First-principles data

r²SCAN+rVV10 run on Tl₃HoSc₂Se₆ (C2/m, no. 12) finished: electron DOS effective mass = 3.3 m₀, conduction-band effective DOS at 300 K = 1.5e+20 per cm³, splitting between the lowest and second-lowest conduction bands = 0.00 eV, effective mass of a hole (m*_h) = 0.27 m₀, effective hole mass for density of states calculations = 0.32 m₀, effective DOS N_v (T = 300 K) = 4.5e+18 per cm³
DFT (r2SCAN) run on Y₂Pt₃AgSn₄ (P4̄m2, no. 115) finished: ΔE_f = -0.7 eV per atom
DFT (r2SCAN) run on Ca2Ag3Ga4Sn (P-4m2) finished: reflectance at a wavelength of 450 nm = 59 %, reflectance at a wavelength of 550 nm = 53 %, reflectance at a wavelength of 633 nm = 53 %, reflectance at a wavelength of 650 nm = 53 %
DFT (r2SCAN) run on La₃Au₉Ga₂ (Immm, no. 71) finished: principal EFG component V_zz at the Ga site = -4.84 ×10²¹ V/m², electric field gradient asymmetry η at the gallium nucleus = 0.27, magnitude of C_Q(Ga) = 20.0 MHz, highest Ga NQR frequency = 10.1 MHz